Simulation summary

With r2SCAN+rVV10, we obtain for V adatom on free-standing 1L 1H-WSe₂ with one top-face Se atom exchanged for O (at its adsorption site for approach from above, sheet supercell of 81 atoms) a highest filled level relative to the vacuum (on the atom's side) of -3.92 eV and a lowest empty level relative to the vacuum (on the atom's side) of -3.65 eV.